{"compound": "pristine (111) facet of Pt", "system": "ordered monolayer of the thiol C11H24OS (R-SH → RS* + ½ H2, R = 11-hydroxyundecyl), grafting density 4.28 molecules/nm², 2 per simulation cell", "method": "optB88-vdW on rev-vdW-DF2 geometries", "remark": "not checked against measurements; noisy by about 0.05 eV", "work function of the uncoated surface [eV]": 6.00}
{"compound": "bare RuAl(110)", "system": "ordered monolayer of the carboxylic acid C12H25NO2 (R-COOH → RCOO* + ½ H2, R = 11-aminoundecyl), 5.32 molecules per nm², 2 per cell", "method": "optB88-vdW on rev-vdW-DF2 geometries", "remark": "not checked against measurements; r2SCAN+rVV10's magnetism here may be an artefact; noisy by about 0.05 eV", "work function of the uncoated surface [eV]": 4.91}
{"compound": "pristine (111) facet of Ag", "system": "ordered monolayer of the phosphonic acid C11H23O3P (R-PO(OH)2 → RPO3H* + ½ H2, R = undec-10-enyl), grafting density 3.97 molecules/nm², 2 per simulation cell", "method": "optB88-vdW on rev-vdW-DF2 geometries", "remark": "not checked against measurements; noisy by about 0.05 eV", "work function of the uncoated surface [eV]": 4.81}
{"compound": "bare NiAl(110) surface", "system": "ordered monolayer of the alkyne C14H26 (R-C≡CH → RCC* + ½ H2, R = dodecyl), grafting density 3.46 molecules/nm², 2 per simulation cell", "method": "optB88-vdW on rev-vdW-DF2 geometries", "remark": "not checked against measurements; noisy by about 0.05 eV", "work function of the uncoated surface [eV]": 4.90}